{"compound": "MoBe3 intermetallic", "space_group": "R-3m", "method": "DFT-PBE", "shear modulus G [GPa]": 124, "elastic modulus (E) [GPa]": 297}
{"compound": "Cu2IBr", "space_group": "I-42d", "method": "r2SCAN+rVV10", "shear modulus G [GPa]": 13, "elastic modulus (E) [GPa]": 36}